- Ti5Si3–Si (110) interface, with segregated Sr: r²SCAN with HSE06 band edges (remark: this method failed its lab check) electron barrier 0.19 eV, hole barrier 0.93 eV
- AuGa2–Ga2AsP (001) interface: r²SCAN interface energy 0.73 J/m²
- F-43m InAs (110) grown on P-4m2 InGaSb2 (112) [zincblende (110)], fit 2: r²SCAN+rVV10 work of separation 1.28 J/m², shortest distance across 2.48 Å, interface dipole 0.10 eV
- Fm-3m Ca (111) on top of R-3m LiRhO2 (0001): r²SCAN+rVV10 with HSE06 band edges (remark: this method failed a lab check: a barrier's change between two metals on one substrate) electron barrier 0.99 eV, hole barrier 2.39 eV